Computed values

ordered Sn0.5Ge0.5S0.5Se1.5 [P2_1/m] | rVV10 (remark: doubtful: it relaxed to a cell whose proportions differ from the given one's by over 8%) | Hill shear modulus 16.04 GPa | polycrystalline Young's modulus (Hill) 41.66 GPa | ν_VRH 0.298
CsReCl6 [R-3], (11-20) facet, slab thickness = 9.3 Å | HSE06 hybrid DFT | ionization potential 7.28 eV
RbNiBr3 (rubidium nickel tribromide) [P6_3/mmc], (10-10) facet, slab thickness = 12.5 Å | optPBE-vdW (remark: not the ground state) | CBM depth below vacuum 4.32 eV
ZnGaNO [Pmc2_1] | LAK | calculated band gap 1.95 eV
RuCuAl4 [P4/nbm], (101) facet, slab thickness = 11.7 Å | v2-sregTM | calculated band gap 0.00 eV
rutile VO2 [P42/mnm], (100) surface, 4.5 Å film | PBEsol+U (remark: doubtful: it includes the strain energy of another functional's geometry) | surface energy per unit area 0.89 J m⁻²
Sc6SbSe5 [C2/m], (010) facet, slab thickness = 11.6 Å | HSE06 hybrid DFT | density of states within about 0.2 eV of the Fermi energy 0.380 states/eV per atom
CaHfO3 [Imma], neutral Ca vacancy, 30-atom cell | DFT (PBEsol) | calculated largest eigenvalue gap in the neighborhood of the Fermi level 4.198 eV | calculated energy separation between the highest filled and lowest empty states 0.000 eV
PtPd3Bi8 [R-3], (0001) facet, slab thickness = 11.7 Å | DFT (PBEsol) | work function 3.90 eV
La2In [Pnma] | r2SCAN+SOC (remark: doubtful: it includes the strain energy of another functional's geometry) | E_f -0.50 eV atom⁻¹
Cs2RbNa15As6 [P31m] | M11 | calculated band gap 4.38 eV
Hf3MoC2Si2 [P3m1], neutral vacant Si site (next to 3 Hf and 3 Mo), 32-atom supercell | r2SCAN meta-GGA | density of states within about 0.4 eV of the Fermi energy 0.348 states/eV per atom